{"formula": "4H-silicon carbide", "case": "Ge dopant on a C site, 4H phase, neutral defects on hexagonal C sites, average over crystal directions", "xc": "HSE06 (partly with r2SCAN force constants) + T-matrix and Boltzmann transport", "remark": "the same calculation in r2SCAN missed its lab check", "defect concentration for a 10% reduction in lattice thermal conductivity at 300 K [per cm³]": 2e+18, "defect concentration for a 50% reduction in lattice thermal conductivity at 300 K [per cm³]": 5.2e+19}